Cd₃TeSe₂ in No. 43 by r2SCAN+rVV10 → elastic shear modulus 14 GPa, Young's modulus E 39 GPa
InGa3Sb3As in P63mc by r2SCAN+rVV10 → elastic shear modulus 32 GPa, Young's modulus E 81 GPa
Pt₂IrMo in No. 12, (001) surface by r2SCAN → r2SCAN-calculated adsorption energy E_ads for H₂O -0.94 eV, r2SCAN-calculated adsorption energy E_ads for NH₃ -1.36 eV, ΔE_ad(H₂O) − ΔE_ad(NH₃) from DFT with r²SCAN 0.42 eV
MgB2C2 in P-3m1 by G₀W₀@r2SCAN → lowest direct E_g^QP (G0W0 from r2SCAN) 4.27 eV, E_g,dir − E_g (G0W0 on r2SCAN) 1.12 eV
AlZnCu₂Pt₄ in No. 123, (112) surface by r2SCAN (remark: on (112), with the saddle 0.26 eV below the gas) → DFT-r2SCAN reaction barrier for H₂O dissociation starting from the free molecule and clean surface 0.00 eV
Ga₁₆AuCo₁₅ in No. 225 by r2SCAN → elastic shear modulus 77 GPa, Young's modulus E 203 GPa
ZnHf₄N₂ in No. 63, (130) surface by r2SCAN (remark: on (130), with the saddle 0.72 eV below the gas) → DFT-r2SCAN reaction barrier for H₂O dissociation starting from the free molecule and clean surface 0.00 eV
SrCa2Al6C6 in Pnma by r2SCAN → average volume per atom 13 Å³ per atom